Simulation summary

crystal, symmetry, case, functional, remark, result
amorphous InGaZnO4 cooled from the melt at 3 K/ps, -, "In atom (bonded to 5 O; to 6 O without the defect; 1.96 Å from the defect) at an O vacancy holding one H (charge -1; as H on metal; the missing O was bonded to 3 In; nearest metals In at 1.9 Å, In at 1.9 Å, In at 2.0 Å, Zn at 2.9 Å and Ga at 3.5 Å)", r2SCAN, "such values missed their lab check, which had only other elements; a learned potential made the glass; metals trap two of the electrons, and in HSE06 such forms are almost never as stable as charge +1; includes a lasting rearrangement of the glass", quadrupole coupling constant C_Q of ¹¹⁵In -141 MHz; EFG tensor asymmetry 0.81
amorphous In-Ga-Zn oxide (In:Ga:Zn = 2:1:2), -, "O atom (bonded to 2 In and 1 Ga; 3.20 Å from the defect) at interstitial H (charge -1; as a hydroxyl; nearest metals Zn at 2.6 Å, In at 2.7 Å, In at 2.7 Å, In at 2.8 Å and Zn at 3.0 Å)", LAK on r²SCAN geometries, "such values missed their lab check; a learned potential made the glass; metals trap two of the electrons, and in HSE06 such forms are almost never as stable as charge +1; includes a lasting rearrangement of the glass", nuclear quadrupole coupling constant C_Q of ¹⁷O 4.94 MHz
the gas-phase reaction AsH2Br → AsH + HBr, -, -, transition-state theory on r²SCAN-D4//ωB97M-V, not checked against measurements; the products need a change of spin, lg(k∞/s⁻¹) at T = 200 °C -9.5; lg(k∞/s⁻¹) at T = 300 °C -5.4; lg(k∞/s⁻¹) at T = 400 °C -2.4
"Si(100)-(2×1) with two H per dimer, one on each dimer atom", -, "reaction Ru(dmbd)(CO)3 → Ru(dmbd)(CO)2* + CO (Ru(dmbd)(CO)3 = tricarbonyl(2,3-dimethylbutadiene)ruthenium), lateral cell area 1.18 nm², under 10 Pa of gas", transition-state theory on r²SCAN+rVV10, not checked against measurements; with estimated vibrations, "Ea,des of the gaseous product at 250 °C (Arrhenius) 0.13 eV; log10 of the product desorption prefactor in s⁻¹ (250 °C) 12.3; log10 k_des (k_des in s⁻¹) for the gaseous product at 250 °C 11.1"
cyclic C(C)CCHCHCHCH adsorbed on the Mo(110) surface, -, -, RPBE//rev-vdW-DF2, the same calculation in rev-vdW-DF2 missed its lab check, formation energy relative to CH4(g) and H2(g) 8.44 eV
CNC(CH2)NC adsorbed on the Ru(0001) surface precovered with 7.9 × 10^14 CH/cm², -, cell cross-section 1.02 nm^2, rev-vdW-DF2, this method missed its lab check on clean surfaces; the layer rearranges into a lower form than its reference; the layer has a lower arrangement that the search missed, "ΔEf (vs. CH4(g), NH3(g), H2(g)) 5.77 eV; shift in adsorption energy vs. the clean surface (positive if weaker) 0.52 eV"
ferroelectric orthorhombic hafnium oxide, -, "vacancy–N complex (V_O–N_O), global-minimum configuration found for each charge state", r2SCAN, its two charges lie on unlike sites or axes; not checked against measurements, "ε(1−/0) − Ev 3.37 eV; pressure derivative of the (0/-1) level position above the valence-band maximum -1 meV/GPa; pressure dependence of the (0/-1) level depth below EC, d(EC − ET)/dP 12 meV/GPa"
beta-silicon nitride, -, "Si-site Zn (Zn_Si), total spin moment of 1 μB in the +1 charge state and 2 μB in the 0 charge state", r2SCAN, the spin is unsure; a lower electronic state was found; one charge would lose its carrier to a band; such energies were too low in their lab check, "photon energy of vertical emission on electron capture at charge +1, if radiative 1.95 eV; vertical optical transition energy for hole ionization at q = +1 3.04 eV"
the Σ33 (714)[11-2] symmetric tilt grain boundary in fcc Al, -, -, PBEsol, the same calculation in r2SCAN missed its lab check, γGB 0.565 J/m2
breakup of the free negative ion AlHF2⁻ into AlHF⁻ and F fragments, -, -, ωB97M-V//ωB97X-D3(BJ), not checked against measurements, dissociation energy at 0 K 5.81 eV
gaseous CF3CFCHCH2, -, -, ωB97M-V//ωB97X-D3(BJ), not checked against measurements, adiabatic ionization energy (AIE) 8.42 eV
"one Y atom on suspended single-layer 1H-WS2 with two adjacent S2 double vacancies, each an empty column", -, -, rev-vdW-DF2 on r²SCAN+rVV10 geometries, the same calculation in r2SCAN+rVV10 missed its lab check; a lower state that displaces an atom of the sheet isn't counted, "binding energy at the most stable site, relative to the free atom (positive = bound) 5.26 eV; ΔE_min (ref. adatom on pristine sheet) -3.34 eV"
(101) surface of α-cristobalite SiO2 with a single-silanol density of 4.9 nm⁻², -, "O atom (in C8H11O2Si; bonded to C and Si; accepting an H bond from O; one of 2 alike) of the adsorbed product of the step O-H* + SiPh(OMe)3 → O-SiPh(OMe)2* + MeOH, at a coverage of 0.61/nm²", r²SCAN ΔSCF on r²SCAN+rVV10 geometries, not checked against measurements; the product may have lower forms, core-level O 1s binding-energy shift (relative to O bonded to C and Si in gaseous SiPh(OMe)3) 0.46 eV; initial-state part of the O 1s shift (relative to O bonded to C and Si in gaseous SiPh(OMe)3) 1.25 eV; final-state (screening) part of the O 1s shift (relative to O bonded to C and Si in gaseous SiPh(OMe)3) -0.79 eV
cubic germanium, Fd-3m, "slip by 1/2[1-10] on the (111) plane, shuffle plane, p-type with a carrier density of 10×10²⁰ cm⁻³", r2SCAN, not checked against measurements, "γus (normal and lateral relaxation) 1449 mJ/m²; normalized displacement at the GSFE curve maximum, with sideways relaxation also allowed 0.5"
bare anatase TiO2(101), -, "ligand transfer O* + SO2Cl2 → O-SO2Cl* + Cl*, which hands Cl to a top Ti atom (originally bonded to 5 O), 1.55 nm² cell", transition-state theory on rev-vdW-DF2//r²SCAN+rVV10, not checked against measurements, "log10 of the rate per vacant site in s⁻¹ for barrier crossing from the gas phase, 1 Torr and 150 °C -7.5; log10 of the rate per vacant site in s⁻¹ for barrier crossing from the gas phase, 1 Torr and 250 °C -6.0; log10 of the rate per vacant site in s⁻¹ for barrier crossing from the gas phase, 1 Torr and 350 °C -5.0; log10 of the rate constant (s⁻¹) from the adsorbed state at 150 °C -1.3; log10 of the rate constant (s⁻¹) from the adsorbed state at 250 °C 1.2; log10 of the rate constant (s⁻¹) from the adsorbed state at 350 °C 2.9"
isolated system of one neutral potassium atom and one neutral xenon atom, -, "zero of energy at infinitely separated atoms, lowest electronic state obtained", scalar-relativistic r²SCAN, not checked against measurements, E_int at R = 2 Å 8.777 eV; E_int at R = 2.2 Å 4.797 eV; E_int at R = 2.4 Å 2.587 eV; E_int at R = 2.6 Å 1.381 eV; E_int at R = 2.8 Å 0.735 eV; E_int at R = 3 Å 0.394 eV
amorphous In-Ga-Zn oxide (In:Ga:Zn = 4:1:1), -, "O atom (bonded to 2 Ga and 1 Zn; 3.21 Å from the defect) at interstitial H (charge +1; as a hydroxyl; nearest metals Zn at 2.5 Å, In at 2.6 Å, Ga at 2.6 Å, In at 2.7 Å and In at 3.0 Å)", r2SCAN, "not checked against measurements; a learned potential made the glass; without the cell's charged background, about 0.2 eV higher per unit of positive charge; with the core hole its sign may differ", initial-state O 1s core-level binding energy shift relative to the O average in the defect-free film -0.25 eV; initial-state O 1s core-level binding energy shift relative to the same atom in the defect-free structure -0.17 eV
single Ru adatom on the W(110) surface alloy with 25 at.% Ga in the outermost layer, -, -, transition-state theory on RPBE with r²SCAN+rVV10's prefactor, not checked against measurements; the added element's arrangement is assumed, adatom hop rate per path along the easy diffusion direction at 25 °C 2.3e-08 s⁻¹; adatom hop rate per path along the easy diffusion direction at 100 °C 0.00023 s⁻¹; adatom hop rate per path along the easy diffusion direction at 250 °C 7.9 s⁻¹; adatom hop rate per path along the easy diffusion direction at 400 °C 2600 s⁻¹
one N atom replacing one O atom in amorphous In-Ga oxide (In:Ga atomic ratio 1:5), -, "at the oxygen site whose three bonds to gallium measured 1.87, 1.91 and 1.92 Å before defect formation", DD-PBE0, "a learned potential made the glass; not checked against measurements, and a related check on crystals missed; a single hole may be bound too weakly; one site in one model", Ec − ε(0/1+) 1.38 eV; Ec − ε(1−/0) 1.09 eV; ε(0/1+) − Ev 3.00 eV; ε(1−/0) − Ev 3.29 eV
a free-standing (110) film of 8 cation layers cut from monoclinic (P21/c) Hf0.5Zr0.5O2, -, "Hf and Zr in alternate planes, with 3 × (O replaced by 2 F) on each face per 38 Å² cell", r²SCAN+rVV10, not checked against measurements, cation layer 7 effective coordination number (layers numbered from the higher-vacuum-level side) 7.5; cation layer 8 effective coordination number (layers numbered from the higher-vacuum-level side) 5.6
rutile-structured TiO2 with Ti-site co-substitution of 2 Ga and 2 Ta per 8-f.u. supercell, -, "minimum-energy configuration among those examined, no residual stress, sp. gr. Cm, rutile parent-cell axes (a ≤ b)", PBEsol, "the same calculation in r2SCAN+rVV10 missed its lab check; functionals disagree on whether it's polar; the cell is polar, so this may be a frozen ferroelectric's response; undoped rutile TiO2 comes out much too soft", soft phonon frequency for polarization along a 42 1/cm; ω_soft (E ∥ b) 42 1/cm; polar soft-mode frequency ωSM along c 108 1/cm; relative contribution of the soft mode to the lattice dielectric constant along a 0.65; proportion of the ionic dielectric response along b arising from the soft phonon 0.65; fraction of the c-axis ionic permittivity due to the soft mode 0.35
exchange reaction C2H5NO2 + [Si(C2H4NO2)(OH)4]⁻ ⇌ H2O + [Si(C2H4NO2)2(OH)3]⁻ in aq. solution, -, "ligand, in any protonation state: glycinate", LC-ωPBE-D3(BJ)/SMD//B3LYP-D4 with no outer waters, "not checked against measurements, and ωB97M-V/SMD's mean absolute error on binding constants is 8.1 log units", log10(Keq) at T = 25 °C -3.7
Ge substituting for one Pt atom at a depth of 1.0 Å in Si-terminated PtSi(011), -, "axis convention b < a < c, Ge relaxes away from the substitutional site", rev-vdW-DF2, this method missed its lab check on pure metals, Ge-for-Pt substitution energy vs. solid germanium and platinum 1.59 eV; energy of the impurity at this site relative to the same kind of site 4.0 Å deep (negative means more stable here) -1.49 eV
amorphous Ir80P20 (a-Ir80P20), -, rapidly cooled from the liquid state, PBEsol, a learned potential made the glass, density of states at the Fermi energy N(EF) 0.82 states/(eV atom)